Calculated properties

Calculations on a Si$_{\mathrm{Ge}}$-Al$_{\mathrm{Ge}}$ pair in α-quartz germanium dioxide (charge 0, spin 1/2, about C1 symmetry, nucleus: Ge with 4 O at 1.72 to 1.75 Å, 3.96 Å from the atom with the most spin) with r²SCAN on HSE06 geometries (remark: HSE06, which gave the structure, may spread the hole too far) yield a ⁷³Ge NQCC (eQV_zz/h) of 15.9 MHz and a spin-up minus spin-down electron count in the atom's Voronoi cell of -0.002 electrons.